First-principles data

La<sub>2</sub>WN<sub>4</sub>(001) slab (#70), 13.1 Å thick layer / GGA-PBEsol / CBM depth below vacuum: 3.8 eV
La2Rh3Al (R-3m), neutral Rh-on-La antisite, 24-atom cell, from the pure elements / MS-B86bl (remark: doubtful: it includes the strain energy of another functional's geometry) / formation energy E<sub>f</sub>: 2.3 eV
TiMoS<sub>2</sub>SeTe (#6) / r²SCAN+D3(BJ)-ATM (remark: doubtful: it includes the strain energy of another functional's geometry) / mixing energy relative to Mo<sub>2</sub>S<sub>2</sub>SeTe and Ti<sub>2</sub>S<sub>2</sub>SeTe in the Pm structure: 40.66 meV/atom
CdTe (cadmium telluride) (#136), (001) face, 11.5 Å thick layer / r2SCAN meta-GGA / ionization potential (IP): 5.5 eV; vs measured: CdTe (F-43m): ionisation energy = 5.9 eV (photoemission threshold)
In<sub>3</sub>Ga<sub>2</sub>N<sub>5</sub> (#160) / GFN1-xTB (tight binding) / bulk modulus K: 84 GPa
Ba<sub>5</sub>ZnIn<sub>2</sub>(010) slab (#55), 21.2 Å thick layer / r2SCAN meta-GGA / surface energy per unit area: 0.3 J/m2
tetragonal AlPdBaSi₂(1 0 0) slab (#119), 6.4 Å slab / r²SCAN+rVV10 (remark: doubtful: it includes the strain energy of another functional's geometry) / surface energy per unit area: 1.1 J/m2
ScAl<sub>2</sub>Si (#119) / PET-MAD-S 1.6 (machine-learned potential) / bulk modulus K: 90 GPa
SnSiGe<sub>2</sub> (#1), neutral Si<sub>Ge</sub> defect (site 6 of 8), 32 atoms per supercell / HSE03 / computed max. energy gap near E<sub>F</sub>: 0.516 eV / computed energy gap between occupied and unoccupied states: 0.516 eV
Ni5Ru3 (Amm2) / r2SCAN meta-GGA / formation enthalpy: 0.2 eV per atom
BaAg<sub>3</sub>Sb<sub>2</sub> (#12) / HSE06 hybrid DFT (remark: doubtful: it includes the strain energy of another functional's geometry) / formation enthalpy: -0.5 eV per atom
ZnTiN2 (I-42d), neutral Ti vacancy, 40-atom cell, from the pure elements / SevenNet-l3i5 (machine-learned potential) / formation energy E<sub>f</sub>: 9.3 eV
ZrSHCl (R3m), sheet, 1 layer / mBEEF (remark: doubtful) / ionization potential (IP): 7.3 eV
CaCu2Bi2O4Se2 (I4/mmm), neutral Bi vacancy, 33-atom cell / r2SCAN meta-GGA / density of electronic states g(E) within roughly 0.4 eV on either side of the Fermi level: 0.695 states/eV per atom
famatinite-type Cu<sub>3</sub>AsSe<sub>4</sub>, Rh<sub>Cu</sub> defect (site 1 of 2), 1/12 substitution / TM / density of electronic states g(E) within roughly 0.4 eV on either side of the Fermi level: 0.403 states/eV per atom
C14 TiCr<sub>2</sub>(10-10) slab, 12.5 Å thick layer / r²SCAN+rVV10 / WF: 4.1 eV
V<sub>2</sub>Ru<sub>4</sub>GaSi (#131) / optB88-vdW / net magnetization: 0.0 Bohr magnetons per atom
LaSe2 (P21/c) / r2SCAN meta-GGA / volume: 26 Å^3/atom
InTiF5 (Imm2) / GGA-PBEsol / lowest zone-centre optic mode frequency (negative when imaginary): 20.57 cm^-1
Sc4C2F3 (P-3m1), sheet, 1 layer / DFT-LDA / density of electronic states g(E) within roughly 0.2 eV on either side of the Fermi level: 0.332 states/eV per atom
CoPtCu<sub>2</sub>(100) slab (#119), 3.7 Å thick layer / DFT-LDA / net magnetization: 0.6 Bohr magnetons per atom
vanadium dioxide(R), (110) face, 6.4 Å thick layer / PBEsol+DMFT / long-time d-shell moment in the paramagnet (maximum over sites): 0.728 Bohr magnetons / largest instantaneous d-shell magnetic moment: 1.623 Bohr magnetons / m*/m<sub>band</sub>: 2.430
TaVFe2P2 (Pmn21) / rSCAN (remark: doubtful: it includes the strain energy of another functional's geometry) / formation enthalpy: -0.7 eV per atom
VSnSe<sub>4</sub> (#2) / r2SCAN meta-GGA / net magnetization: 0.2 Bohr magnetons per atom